Calculated properties

2H-MoS2 (P63/mmc), (0001) surface
functional: r²SCAN+D4
surface energy per unit area: 0.17 J m⁻²

Ta3Ga2N (P4132), (210) surface
functional: r²SCAN
surface energy per unit area: 2.09 J m⁻²

hexagonal Al3TaW3N8 (No. 194), (0001) slab
functional: r²SCAN
remark: may be polar
surface energy per unit area: 3.45 J m⁻²

monoclinic Rh3PtGe4 (No. 6), (101) slab
functional: r²SCAN
surface energy per unit area: 1.59 J m⁻²